Simulation summary

rock salt AlN with Mg on 12.5% of the cation sites and Hf on 12.5% of the cation sites, stress-free, one quasi-random Al36Mg6Hf6N48 cell; LDA (remark: not checked against measurements); lattice parameter a 4.129 Å
Mo(321) with adsorbed C<sub>2</sub>H<sub>2</sub>; rev-vdW-DF2; d<sub>min</sub>(C–Mo), adsorbate C to surface Mo 2.17 Å; length of the C–H bond in the adsorbed state 1.10 Å; C–C bond length in the adsorbate 1.43 Å
hexafluoroacetylacetone (enol) adsorbed on bare bixbyite Y2O3(111), intact molecule, surface coverage 0.52 nm^-2; HSE06-D3//r²SCAN+rVV10 (remark: not checked against measurements; at best metastable, as a reacted form is lower in r2SCAN+rVV10); adsorption energy, defined as E(adsorbate/surface) − E(surface) − E(free adsorbate) -3.21 eV
the gas-phase reaction HN(CH3)2 + Si(O)(OSiH3)2 → Si(OH)(OSiH3)2(N(CH3)2), second reactant: a molecular model of a silanone, which is an Si=O; surface modeled: silica; r²SCAN-D4//ωB97X-D3(BJ) (remark: not checked against measurements); ΔH<sub>rxn</sub> at 298 K -254.8 kJ/mol
free pair of neutral aluminum and mercury atoms, ΔE = E<sub>pair</sub> − ΣE_atom, lowest electronic state identified; scalar-relativistic LDA (remark: not checked against measurements); interatomic potential energy U(r) at r = 0.6 Å 847.9 eV; interatomic potential energy U(r) at r = 0.7 Å 505.7 eV; interatomic potential energy U(r) at r = 0.8 Å 316.4 eV; interatomic potential energy U(r) at r = 0.9 Å 201.8 eV; interatomic potential energy U(r) at r = 1 Å 127.8 eV; interatomic potential energy U(r) at r = 1.1 Å 81.73 eV
amorphous In-Zn-O with In:Zn = 1:2, 12 O atoms (those within 4 Å of the defect) at an O vacancy (charge +2; the missing O was bonded to 3 In and 1 Zn; nearest metals In at 2.3 Å, Zn at 2.5 Å, In at 2.7 Å, In at 3.2 Å and In at 3.3 Å); r2SCAN (remark: not checked against measurements; a learned potential made the glass; without the cell's charged background, about 0.2 eV higher per unit of positive charge); mean initial-state chemical shift in O 1s binding energy with respect to the same sites in the defect-free host 0.23 eV
A-La<sub>2</sub>O<sub>3</sub>, H interstitial paired with an O monovacancy, ground-state structure at each charge state q; r2SCAN (remark: the spin is unsure; not checked against measurements); relaxation volume in charge state -2 with the Fermi level at the valence band maximum 5.3 Å3; relaxation volume ΔV<sub>rel</sub> of the -2 charge state, Fermi energy at the conduction band edge 4.7 Å3
H_i defect in amorphous In-Zn oxide, cation ratio In:Zn = 1:1, averaged over sites; DD-PBE0 (remark: a learned potential made the glass; not checked against measurements; only 6 of 28 sites gave a value; in r2SCAN it would probably ionise first at some sites; a larger cell would probably lower r2SCAN's barrier at most sites); lowest single-hop barrier from metal-bound H to hydroxyl, charge state -1 0.90 eV
tetragonal (P42/nmc) HfO2 with Al on 6.25% of the cation sites and Nb on 6.25% of the cation sites, stress-free, one quasi-random Hf28Al2Nb2O64 cell; HSE06 (remark: not checked against measurements; the tetragonal cell is distorted, and is tetragonal only on average; the cell is held, and may deform if free); average high-frequency dielectric constant ε<sub>∞</sub> 4.36
gas-phase reaction Si(CF3)Cl3 → Si(CF3)Cl2 + Cl; CCSD(T)//PBE0-D3(BJ); bond dissociation energy at 298 K (as an enthalpy) 458.7 kJ/mol
Ir(cyclo[CCH2CH2CHCHCH2CH2CH])(EtCp) adsorbed on Ir(111); r²SCAN+rVV10//rev-vdW-DF2 (remark: the same calculation in rev-vdW-DF2 missed its lab check); formation energy with Ir(s), CH<sub>4</sub>(g) and H<sub>2</sub>(g) as reference states 13.24 eV
gas-phase electron-impact dissociative ionization GeHBr<sub>3</sub> + e⁻ → Br⁺ + GeHBr<sub>2</sub> + 2e⁻; ωB97M-V//ωB97X-D3(BJ) (remark: not checked against measurements); 0 K thermochemical limit for the reaction 14.90 eV